Simulation summary

r2SCAN predicts that an O atom (bonded to 1 In, 1 Ga and 1 Zn; to 1 In, 2 Ga and 1 Zn without the defect; 3.07 Å from the defect) at an O vacancy (charge +2; the missing O was bonded to 1 In, 1 Ga and 1 Zn; nearest metals Zn at 2.4 Å, In at 2.5 Å, Ga at 2.8 Å, Zn at 3.1 Å and Zn at 3.3 Å) in amorphous 1:3:2 indium-gallium-zinc oxide (remark: not checked against measurements; a learned potential made the glass; without the cell's charged background, about 0.2 eV higher per unit of positive charge; with the core hole its sign may differ) has an initial-state contribution to the O 1s binding energy shift from the average over O atoms in the defect-free film of -0.11 eV and a ΔE_B(O 1s, initial state) with respect to the same site in the defect-free cell of -0.20 eV.
unimolecular rate theory on ωB97M-V//PBE0-D3(BJ) predicts that gaseous Rh(MeCp)(chd) (10 Pa in 100 Pa of N2, chd: 1,3-cyclohexadiene) (remark: this method missed its lab check on main-group rates; faster routes may be missing; the fastest channel needs a change of spin, so may be far slower; unsure, as CCSD(T) disagrees) has a log k upper limit (base 10, k in s⁻¹) for total one-step unimolecular decomposition at 100 °C of -22.7, a log k upper limit (base 10, k in s⁻¹) for total one-step unimolecular decomposition at 200 °C of -13.5, a log k upper limit (base 10, k in s⁻¹) for total one-step unimolecular decomposition at 300 °C of -7.5, a log k upper limit (base 10, k in s⁻¹) for total one-step unimolecular decomposition at 400 °C of -3.3 and a temperature at which the upper bound on the total single-step unimolecular decomposition rate constant reaches 0.01 s⁻¹ of 435 °C.
optB88-vdW//rev-vdW-DF2 gives *CH3CCH2 + *O → *CH3CCH + *OH on W(110) (remark: the same calculation in rev-vdW-DF2 missed its lab check; a lower path, on which other bonds change too, may exist) a barrier height from the separately adsorbed reactants of 1.34 eV.
LAK on r2SCAN geometries gives a Zn atom (bonded to 4 O at 1.91 to 1.99 Å) in a-InZnO (In:Zn = 1:3) (non-defective cell, melt-quench realization 1) (remark: such values missed their lab check; a learned potential made the glass) a ⁶⁷Zn quadrupolar coupling constant C_Q of -11.4 MHz.